First-principles data

[r2SCAN meta-GGA] zinc-blende aluminium arsenide, sulfur substitutional on arsenic, in the q = +1 charge state: d(S–Al) for the 4 closest Al atoms = 2.47 angstrom, radial force constant kr between S and each of its 4 nearest Al neighbours = 2.0 eV/Å²